DFT results

the hexagonal Be (0001)/cubic BaZrO3 (100) interface, fit 4 was studied in r2SCAN+rVV10 with HSE06 band edges (remark: this method failed a lab check: a barrier's change between two metals on one substrate), where its Schottky barrier Φn equals 2.34 eV and its Schottky barrier Φp equals 2.33 eV.

Within r2SCAN+rVV10 with HSE06 band edges, the hexagonal La (0001)/tetragonal ZnGeP2 (110) interface (remark: this method failed a lab check: a barrier's change between two metals on one substrate) is found to have a Schottky barrier Φn of 0.651 eV and a Schottky barrier Φp of 1.22 eV.

Within r2SCAN+rVV10 with HSE06 band edges, the hexagonal PtSb (10-10)/cubic La2O3 (110) interface (remark: this method failed a lab check: a barrier's change between two metals on one substrate) is found to have a Schottky barrier Φn of 1.84 eV and a Schottky barrier Φp of 3.07 eV.

the cubic CoSi2 (110)/triclinic HfZrO4 (001) [baddeleyite (001)] interface was studied in r2SCAN+rVV10 with HSE06 band edges (remark: this method failed a lab check: a barrier's change between two metals on one substrate), where its Schottky barrier Φn equals 1.80 eV and its Schottky barrier Φp equals 3.56 eV.